Simulation summary

Task: estimate the CCSD(T)//ωB97X-D3(BJ) result for the electron-induced dipolar dissociation of gaseous CH3CHF2 into H⁻ and CH3CF2⁺ (parent molecule: 1,1-difluoroethane) (remark: not checked against measurements).
Answer: thermodynamic threshold energy at 0 K 11.33 eV